With PBEsol + Landauer transport, we obtain for N at the Σ3 (112)[1-10] symmetric tilt grain boundary (coherent twin) in bcc W (interstitial, 8.13 solute atoms per nm²) (remark: the same calculation in r2SCAN missed its lab check on pure metals' clean boundaries; may not be converged) a specific resistance added to the clean boundary's of 0.407 fΩ m², a specific resistance of 1.37 fΩ m², a mean electron reflection probability of 55.8 % and a Landauer conductance per area of 0.4068 ×10¹⁵ S/m².